| crystal | symmetry | system | functional | remark | result |
|---|---|---|---|---|---|
| AsGaSZn | R3m, no. 160 | O atom occupying an As lattice site | HSE06 hybrid DFT | - | (+/-) transition level above the valence band 1.50 eV; (+/-) transition level below the conduction band 0.42 eV |
| ferroelectric orthorhombic HfO₂ | - | vacancy–Zr defect pair (V_{O}–Zr_{Hf}) | HSE06 hybrid DFT | - | (2+/+) double donor level above the valence band 3.69 eV; (2+/+) double donor level below the conduction band 2.40 eV; (+/0) donor level above the valence band 3.83 eV; (+/0) donor level below the conduction band 2.25 eV; (0/-) acceptor level above the valence band 5.21 eV; (0/-) acceptor level below the conduction band 0.87 eV |
| alpha-quartz O₂Si | - | Li–N defect pair (Liᵢ–N_{O}) | HSE06 hybrid DFT | - | (+/0) donor level above the valence band 2.32 eV; (+/0) donor level below the conduction band 5.46 eV |
| wurtzite AlN | P6₃mc, no. 186 | vacancy–Y defect pair (V_{N}–Y_{Al}) | PBE0 | - | (3+/2+) triple donor level above the valence band 1.20 eV; (2+/+) double donor level above the valence band 1.61 eV; (+/0) donor level above the valence band 4.14 eV; (0/-) acceptor level above the valence band 4.73 eV; (-/2-) double acceptor level above the valence band 5.53 eV |
| BeCd₃S₄ | I-42m, no. 121 | H interstitial defect | r2SCAN with HSE06 band edges | - | (+/-) transition level above the valence band 2.11 eV; (+/-) transition level below the conduction band 0.60 eV |
| ZnBe3Te4 | P-43m | Li on Zn's site | HSE06 hybrid DFT | - | (0/-) acceptor level above the valence band 0.12 eV; (0/-) acceptor level below the conduction band 2.59 eV |
| Mg₂S₄SeZn₃ | I-4m2, no. 119 | S vacancy, Wyckoff position 4f (0, 0.5, 0.05) | r2SCAN with HSE06 band edges | further charges may be stable | (2+/0) transition level above the valence band 1.96 eV; (2+/0) transition level below the conduction band 1.57 eV; (0/2-) transition level above the valence band 3.16 eV; (0/2-) transition level below the conduction band 0.37 eV |
| Bi₂OS₂ | P4/nmm, no. 129 | S vacancy, Wyckoff position 2c at (0.25, 0.25, 0.81) | HSE06 hybrid DFT | further charges may be stable | (2+/+) double donor level above the valence band 1.28 eV; (2+/+) double donor level below the conduction band 0.00 eV; (+/0) donor level above the valence band 1.28 eV; (+/0) donor level below the conduction band 0.00 eV |
| AuCuIn₂S₄ | Fmm2, no. 42 | Cu-on-In antisite | r2SCAN with HSE06 band edges | further charges may be stable | (-/2-) double acceptor level above the valence band 1.26 eV; (-/2-) double acceptor level below the conduction band 0.49 eV |
| BCu₂GaS₄ | I-4, no. 82 | Si atom occupying a Ga lattice site | r2SCAN with HSE06 band edges | - | (+/-) transition level above the valence band 2.13 eV; (+/-) transition level below the conduction band 0.95 eV; (-/3-) transition level above the valence band 2.89 eV; (-/3-) transition level below the conduction band 0.19 eV |
| β-Si3N4 | P63/m | Ge on Si's site next to P on Si's site | r2SCAN meta-GGA | - | (+/-) transition level above the valence band 3.29 eV |
| molybdenite (MoS₂) | P6₃/mmc, no. 194 | Ti–N defect pair (Ti_{Mo}–N_{S}) | r2SCAN meta-GGA | - | (-/2-) double acceptor level above the valence band 0.67 eV |
| Cu₃OPSe₃ | Cm, no. 8 | N atom occupying an O lattice site | r2SCAN with HSE06 band edges | - | (0/-) acceptor level above the valence band 0.06 eV; (0/-) acceptor level below the conduction band 1.21 eV |
| wurtzite OZn | - | Sn–Si defect pair (Sn_{Zn}–Si_{Zn}) | PBE0 | Si_Zn–Sn_Zn(+4) may not be converged | (4+/2+) transition level above the valence band 1.85 eV |
| CdZn3Se4 | P-4m2 | Se vacancy, site 2g at 0 0.5 0.14 | DD-RSH-CAM | further charges may be stable | (2+/0) transition level above the valence band 1.11 eV; (2+/0) transition level below the conduction band 1.58 eV |
| CdZnSe2 | Pmn21 | Li on Cd's site | HSE06 hybrid DFT | - | (+/0) donor level above the valence band 0.01 eV; (+/0) donor level below the conduction band 1.84 eV; (0/-) acceptor level above the valence band 0.07 eV; (0/-) acceptor level below the conduction band 1.78 eV |
| La2(SeO3)3 | Pnma | N on O's site, site 8d at 0.07 0.04 0.85 | HSE06 hybrid DFT | - | (3+/2+) triple donor level above the valence band 0.49 eV; (3+/2+) triple donor level below the conduction band 4.56 eV; (2+/+) double donor level above the valence band 1.19 eV; (2+/+) double donor level below the conduction band 3.87 eV; (+/-) transition level above the valence band 1.94 eV; (+/-) transition level below the conduction band 3.11 eV |
| CdCu₂Se₂SiTe₂ | Fmm2, no. 42 | Cu vacancy | r2SCAN+rVV10 with HSE06 band edges | - | (0/-) acceptor level above the valence band 0.04 eV; (0/-) acceptor level below the conduction band 1.14 eV |
| B₂CaLi₄O₆ | Pnnm, no. 58 | N atom occupying an O lattice site, Wyckoff site 4g, x = 0.25, y = 0.86, z = 0 | DD-RSH-CAM | - | (2+/+) double donor level above the valence band 0.79 eV; (2+/+) double donor level below the conduction band 8.48 eV; (+/0) donor level above the valence band 2.43 eV; (+/0) donor level below the conduction band 6.85 eV; (0/-) acceptor level above the valence band 5.24 eV; (0/-) acceptor level below the conduction band 4.04 eV |
| Ba₅SSe₄ | Immm, no. 71 | Fe atom occupying a Ba lattice site, lattice site 4i, frac. coords [0, 0, 0.4] | HSE06 hybrid DFT | - | (4+/+) transition level above the valence band 0.19 eV; (4+/+) transition level below the conduction band 2.65 eV; (+/0) donor level above the valence band 0.53 eV; (+/0) donor level below the conduction band 2.31 eV; (0/-) acceptor level above the valence band 2.75 eV; (0/-) acceptor level below the conduction band 0.09 eV |
| Al₃Ge₂O₁₄SbSr₃ | P321, no. 150 | Sb vacancy | r2SCAN with HSE06 band edges | further charges may be stable | (0/-) acceptor level above the valence band 1.90 eV; (0/-) acceptor level below the conduction band 3.57 eV; (4-/5-) transition level above the valence band 4.28 eV; (4-/5-) transition level below the conduction band 1.19 eV |
| Al₄C₂SSe | I-4, no. 82 | B atom occupying a C lattice site, Wyckoff position 2c at (0, 0.5, 0.25) | DD-RSH-CAM | - | (2+/+) double donor level above the valence band 0.21 eV; (2+/+) double donor level below the conduction band 2.41 eV; (+/0) donor level above the valence band 0.78 eV; (+/0) donor level below the conduction band 1.84 eV; (0/-) acceptor level above the valence band 1.45 eV; (0/-) acceptor level below the conduction band 1.17 eV |
| As₄Be₂GeSi | I-4, no. 82 | Si-on-Be antisite, site at 0 0 0, multiplicity 2, Wyckoff letter a | r2SCAN with HSE06 band edges | further charges may be stable | (2+/+) double donor level above the valence band 1.13 eV; (2+/+) double donor level below the conduction band 0.13 eV; (+/0) donor level above the valence band 1.22 eV; (+/0) donor level below the conduction band 0.03 eV |
| S₂Sn | R-3m, no. 166 | Sn-on-S antisite, Wyckoff position 6c at (0, 0, 0.36) | HSE06 hybrid DFT | further charges may be stable | (4+/0) transition level above the valence band 1.85 eV; (4+/0) transition level below the conduction band 0.42 eV |